Calculated properties

We ran r²SCAN on HSE06 geometries on Sr on Hf's site in monoclinic HfO2 in P21/c (charge -1, spin 1/2, about C1 symmetry, nucleus: Hf with 7 O at 2.02 to 2.43 Å, 2.02 Å from the atom with the most spin) (remark: this charge is never the stable one) and found that its spin density integrated over the atom's Voronoi cell is -0.014 electrons.